First-principles data

crystal	symmetry	system	theory	remark	surface energy [J/m^2]
(100)-oriented orthorhombic Ba$_{2}$Au$_{2}$Sn surface	Immm	film thickness 9.5 Å	HSE06	doubtful: it includes the strain energy of another functional's geometry	0.56